Calculated properties

HSE06 on r²SCAN geometries gives Ir_i in amorphous GeSe$_{2}$ (charge +2, Fermi level at mid-gap, mean over cells' lowest sites) (remark: not checked against measurements; a learned potential made the glass; the guest binds to a flaw of the glass in some cells) a solution energy (against a free Ir atom) of -6.06 eV.
RPBE//rev-vdW-DF2 gives the surface reaction Ir(CH$_{2}$CHCH$_{2}$)$_{3}$(ads) → Ir(CH$_{2}$CHCH$_{2}$)$_{2}$(ads) + CH$_{2}$CHCH$_{2}$(ads) on Ir(111) at an initial CH$_{2}$CHCH$_{2}$ coverage of 1.9 nm⁻² (1.61 nm² cell) (remark: any barrier to entering the layer is left out) an energy of the transition state relative to the gas-phase reactant of 1.43 eV.
PBEsol ΔSCF on r²SCAN+rVV10 geometries predicts that a Ti atom (bonded to 4 O, and to Co of the surface) of intact adsorbed Ti(OMe)4 on pristine CoSi$_{2}$(111) terminated by a complete Si–Co–Si triple layer (coverage 0.91 per nm²) (remark: not checked against measurements; less sure for a transition metal in a compound) has a core-level Ti 2p3/2 binding-energy shift (relative to Ti bonded to 4 O in gaseous Ti(OMe)4, after adding the adsorbate-free surface's work function) of -1.35 eV.
PBEsol on HSE06 geometries gives the O–Ge complex (ON–GeAl) in 2H-aluminum nitride (charge -1, spin 1/2, about C1 symmetry, nucleus: Al with 4 N at 1.88 to 1.90 Å, 5.15 Å from the atom with the most spin) (remark: this charge is never the stable one) a quadrupole coupling eQVzz/h of ²⁷Al of 2.01 MHz and a net spin on the atom (in its Voronoi cell) of 0.008 electrons.
HSE06 gives S on C's site next to Si on C's site in C in Fd-3m (charge -1, spin 1/2, about Cs symmetry, nucleus: C with 4 C at 1.50 to 1.57 Å, 1.5 Å from the atom with the most spin) an isotropic ¹³C hyperfine coupling a of 35.7 MHz, an axial ¹³C hyperfine coupling b (A∥ = a + 2b) of 1.11 MHz, a net spin on the atom (in its Voronoi cell) of 0.006 electrons, a net s spin on the atom (in its PAW sphere) of 0.004 electrons and a net p spin on the atom (in its PAW sphere) of -0.007 electrons.
r²SCAN with a full core hole predicts that an O atom (of a hydroxyl; neighbours Ga at 1.87 Å (which has 4 O), In at 2.16 Å (5 O); H at 0.996 Å; 1.0 Å from the defect) at interstitial H (charge +1; as a hydroxyl; nearest metals Ga at 2.3 Å, Ga at 2.5 Å, In at 2.7 Å, In at 2.8 Å and Ga at 3.3 Å) in amorphous In-Ga oxide (In:Ga = 1:1) (1 eV broadening, energy scale calibrated to ZnO's measured peak) (remark: not checked against measurements; a learned potential made the glass; includes a lasting rearrangement of the glass) has a peak cross-section of the O K-edge absorption (1st of 2 peaks) of 1.27 Mb and a peak cross-section of the O K-edge absorption (2nd of 2 peaks) of 0.39 Mb.
HSE06 on r²SCAN+rVV10 geometries predicts that an unsupported (010) nanosheet comprising 6 cationic layers of orthorhombic Pca21-HfO$_{2}$ (polar axis c, with 2 NH3 taken up on each face per 26 Å² cell) (remark: not checked against measurements; the bare film is only metastable) has an energy change from the bare film (per NH3 taken up, negative if favorable) of -1.082 eV.
LAK on r²SCAN geometries predicts that the O atom (of those within 4 Å) whose 1s level changes most at an O vacancy (charge 0) in amorphous Ga-Zn oxide (Ga:Zn = 1:1) (remark: such values missed their lab check; a learned potential made the glass; some sites include a lasting rearrangement of the glass) has a size of the quadrupole coupling C_Q of ¹⁷O (mean over 32 sites) of 3.99 MHz, a size of the quadrupole coupling C_Q of ¹⁷O (lowest of 32 sites) of 1.44 MHz, a size of the quadrupole coupling C_Q of ¹⁷O (highest of 32 sites) of 5.97 MHz, a scatter (1σ) of the size of the quadrupole coupling C_Q of ¹⁷O (over 32 sites) of 1.35 MHz, a size of the quadrupole coupling C_Q of ¹⁷O (mean over the 10 sites where it's bonded to 2 Ga and 1 Zn) of 4.78 MHz and a size of the quadrupole coupling C_Q of ¹⁷O (mean over the 6 sites where it's bonded to 2 Ga and 2 Zn) of 2.23 MHz.
PBE0-D3(BJ)//ωB97X-D3(BJ) predicts that the protonolysis reaction Hf(CH$_{3}$O)Cl$_{3}$(g) + CH$_{3}$OH(g) → Hf(CH$_{3}$O)$_{2}$Cl$_{2}$(g) + HCl(g) (remark: the same calculation in ωB97M-V missed its lab check on transition metals' reaction enthalpies) has a reaction enthalpy at 298 K of 14.0 kJ/mol.
r2SCAN gives an In atom (bonded to 6 O; 3.32 Å from the defect) at an O vacancy with one H 2.1 Å away (charge -1; as H on metal; the missing O was bonded to 3 In; the metals nearest to the vacant site are In at 1.7 Å, In at 1.8 Å, In at 2.2 Å, In at 3.6 Å and In at 3.9 Å) in amorphous In-Zn oxide (In:Zn = 5:1) (remark: not checked against measurements; a learned potential made the glass; the structure isn't a minimum in HSE06; metals trap two of the electrons, and in HSE06 such forms are almost never as stable as charge +1; without the cell's charged background, about 0.2 eV higher per unit of positive charge; with the core hole its sign may differ) an initial-state In 1s binding-energy shift (relative to its element's mean in the defect-free film) of -0.23 eV and an initial-state In 1s binding-energy shift (relative to the same atom without the defect) of 0.07 eV.
binary-encounter-Bethe (BEB) theory on G0W0 levels//ωB97X-D3(BJ) gives gaseous Al(iBu)Cl2 (name: dichloro(isobutyl)aluminium) (remark: not checked against measurements) a total electron-impact ionization cross section at 100 eV of 20.2 Å², a total electron-impact ionization cross section at 200 eV of 15.6 Å², a total electron-impact ionization cross section at 500 eV of 8.92 Å² and a total electron-impact ionization cross section at 1000 eV of 5.35 Å².
PBEsol on HSE06 geometries gives a substitutional Cr impurity at the Ti site (CrTi) in anatase titanium dioxide (charge 0, spin 1, about C2v symmetry, nucleus: Cr with 6 O at 1.77 to 2.06 Å, part of the defect and with the most spin) (remark: not checked against measurements) a quadrupole coupling eQVzz/h of ⁵³Cr of 20.8 MHz.
RPBE//rev-vdW-DF2 predicts that the dissociation of adsorbed SiH$_{3}$CH$_{3}$ into adsorbed SiH$_{2}$CH$_{3}$ and adsorbed H on the Si-terminated (011) surface of PtSi (b < a < c setting) precovered with 15.8 Si per nm² (1.58 nm² cell) (remark: the surface itself rearranges; the search may have missed a lower arrangement of the layer; the reactant is unbound in this method, so this means little) has an activation barrier from the adsorbed reactant of 0.87 eV.
r²SCAN+rVV10 predicts that cation-anion co-doped m-Hf$_{0.5}$Zr$_{0.5}$O$_{2}$ (P21/c), Sc on 6.25% of cation sites, H on 3.12% of anion sites (stress-free, one quasi-random Hf15Zr15Sc2O62H2 cell) has a mean Bader charge of Sc of 2.11 e, a mean Bader charge of Hf of 2.71 e, a mean Bader charge of Zr of 2.68 e, a mean Bader charge of O of -1.35 e and a mean Bader charge of H of -0.63 e.
HSE06 ΔSCF gives an added F atom (bonded to 3 In at 2.20 to 2.27 Å; 6.8 Å into the amorphous In3GaZn2O8 from the other interface) at an O vacancy with added 2 F (charge 0; 6.6 Å into the amorphous In3GaZn2O8 from the interface) in a stack of amorphous In$_{3}$GaZn$_{2}$O$_{8}$ capped with amorphous Al$_{2}$O$_{3}$ (remark: atoms' shifts narrowly missed their lab check; one small model of the interface; includes a wider rearrangement of the stack) a core-level F 1s binding energy (from the valence band maximum of amorphous In3GaZn2O8, calibrated to one measured line) of 682.31 eV.
r2SCAN gives a Ga atom (bonded to 4 O; 3.38 Å from the defect) at an O vacancy (charge 0; the missing O was bonded to 2 In and 1 Zn; nearest metals In at 2.0 Å, Zn at 2.3 Å, In at 2.6 Å, Zn at 2.6 Å and In at 3.0 Å) in amorphous InGaZnO_x (In/Ga/Zn molar ratio 2/1/3) (remark: such values missed their lab check; a learned potential made the glass; it may ionize in a larger cell) a quadrupole coupling C_Q of ⁷¹Ga of 18.8 MHz and a field-gradient asymmetry η of 0.59.